With rev-vdW-DF2, we obtain for Al3B5N8 in Pmm2 (at 4.5 GPa) a lattice constant a of 2.694 Å, a lattice constant b of 5.783 Å, a lattice constant c of 9.677 Å, a density of 2.721 g/cm³, a mean distance to the nearest neighbour of 1.522 Å and a shortest distance from N to its first shell of neighbours of 1.380 Å.

Calculations on CaLaInO4 in I4mm with PBE yield a lattice constant a of 4.157 Å, a lattice constant c of 12.32 Å, a density of 5.581 g/cm³ and a mean distance to the nearest neighbour of 2.133 Å.